formula, system, method, remark, atoms-in-molecules (AIM) charge on O in the ground state [e], q_Bader(O) with the core hole (hole charge included) [e], change in adsorbate Bader electron population from the ground state to the core-hole state (overestimates electron transfer)
α-cristobalite SiO₂(101) surface with 4.9 single silanol groups per nm², "O atom (in Cl3HfMgO; bonded to Hf and Mg) of the adsorbed product of the step Mg-O-H* + HfCl4 → Mg-O-HfCl3* + HCl (earlier: MgCp2 binds at O-H and loses Cp as CpH, then H2O replaces the grafted group's Cp with OH, releasing CpH), adsorbed at an areal density of 0.61/nm²", r²SCAN on r²SCAN+rVV10 geometries, the product may have lower forms, -1.24, -0.72, 0.07